[PBEsol] cation-first junction between In4PAs3 and underlying AlIn3As4 held at +0.25% strain: magnitude of the barrier strain = 0.593 %
[r²SCAN] cubic tantalum ruthenium carbide TaRu3C in Pm-3m: theoretical density = 12.63 g/cc, cohesive energy = 6.97 eV atom⁻¹, density of states at the Fermi energy = 0.64 per eV per atom
[r²SCAN] LaYSe3 in Pnma: magnetization M = 0.00 Bohr magnetons per atom
[r²SCAN+rVV10] tetragonal barium diuranate (BaU2O7) in I4/mmm: atomic volume = 14.4 Å^3/atom
[PBEsol interface line-up with HSE06 oxide band edges] NbC on a 2.8 nm/0.6 nm HfO2/SiO2 gate dielectric (1 N in the O plane): effective work function φ_eff = 3.84 eV
[r²SCAN+rVV10] tetragonal ThPSe in P4/nmm: shear elastic modulus = 47 GPa, Young's modulus = 121 GPa
[a fit to the RPA's screening (on r²SCAN's bands)] cubic cesium sodium bismuth chloride (Cs2NaBiCl6) in Fm-3m: screening wave vector = 1.21 Å⁻¹
[RPBE] hexagonal LaNiIn intermetallic in P-62m, compare: structure: V_RPBE = 23.49 Å^3/atom, E_form (GGA-RPBE) = -0.462 eV atom⁻¹
[PBE] tetragonal ThNi intermetallic in I41/amd: theoretical density = 11.18 g/cc, energy relative to competing phases = 30 meV/atom, cohesive energy = 5.94 eV atom⁻¹, density of states at the Fermi energy = 0.98 per eV per atom
[VASP (PBE)] 30 µm thick 3C-AlN layer doped at 2 × 10¹⁵ cm⁻³: BV = 6140 V, log10 of the tunneling current density at breakdown = -14.1 A/cm², field for an electron ionization rate of 10⁴ cm⁻¹ = 24.6 MV/cm, Eth for impact ionization by holes = 3.97 eV
[r²SCAN] hexagonal ThUGa3Al3 intermetallic in P-6m2: largest local moment = 2.48 μB, spontaneous magnetization = 0.00 T, magnitude of the spin polarisation P at the Fermi energy = 0.0 %
[r²SCAN] tetragonal cerium bismuth nitride Ce2BiN2(1 0 1) slab in I4/mmm: surface formation energy = 0.82 J/m²
[r²SCAN] Hf3GeN in Cmcm, (130) surface (remark: on (130), nearest to Hf): activation barrier Ea for H2(ads) dissociation calculated with the r2SCAN functional = 0.10 eV, dissociative chemisorption energy of H2 with fragments on neighbouring sites at the r²SCAN level = -1.10 eV, r2SCAN transition-state energy for H2 dissociation = -0.26 eV
[VASP (PBEsol with hybrid band edges)] WS2 alloyed with 50% WSe2, co-doped with 10^18 cm⁻³ P and 10^19.1 cm⁻³ F and grown at 600 °C with an anion share of 0.7: log10 hole carrier concentration (cm-3) = 16.99, μ − μ_sat = 1.40 eV
[r²SCAN] trigonal CsRb2TlV2O6F2 in P-3m1: theoretical density = 4.34 g/cc, cohesive energy = 4.78 eV atom⁻¹
[r²SCAN, with faces that a learned potential relaxed and DFT didn't] tetragonal magnesium niobium fluoride MgNbF6 in P4/m: E_form of a 5 nm particle from MLFF-relaxed slabs not re-relaxed in DFT = -3.386 eV atom⁻¹
[r²SCAN] hexagonal RePt3 intermetallic in P63/mmc: atomic volume = 15.1 Å^3/atom
[HSE06] orthorhombic yttrium indium fluoride YInF6 in Pmn21: calculated smallest direct gap = 7.15 eV
[our DFT code (r²SCAN)] GaSe, doped with 10^17.5 cm⁻³ Cd, grown at 700 °C with anion share 1: log10 hole carrier concentration (cm-3) = 17.11, acceptor depth = 0.124 eV, log₁₀ of the concentration of compensating charges in cm⁻³ = 12.76, μ − μ_sat = 0.0821 eV
[r²SCAN] monoclinic Ni2Cu5Zn4 intermetallic in C2/m: theoretical density = 8.87 g/cc, energy relative to competing phases = 25 meV/atom, cohesive energy = 3.27 eV atom⁻¹, density of states at the Fermi energy = 0.29 per eV per atom
[r²SCAN] trigonal sodium strontium oxide Na2SrO2 in P-3m1: theoretical density = 3.66 g/cc, energy relative to competing phases = 16 meV/atom, cohesive energy = 3.91 eV atom⁻¹
[r²SCAN] Si: silicon with 3 H added and 1 Si removed, in charge state +1, structure cb5344: E − E_start = -1.68 eV
[r²SCAN] Ra2PdAg in Amm2: atomic volume = 35.9 Å^3/atom
[r²SCAN] tetragonal DyMo2Ga4 intermetallic in I4/mmm, hydrogen interstitial (H_i) (remark: 4f moments left out): E_bind (single H interstitial) = -0.48 eV, relaxation volume of one H interstitial = 3.0 Å3, change in total magnetic moment of the cell on adding one H atom = 0.00 μB